First-principles data

| compound | space group | functional | result |
|---|---|---|---|
| NaBi2 | Fd-3m, #227 | r2SCAN | lattice constant a 9.361 Å; density 7.141 g/cm³; mean distance to the nearest neighbour 3.500 Å |
| TiNbO4 | I-4m2, #119 | rSCAN | magnetic moment 0.11 μB per atom |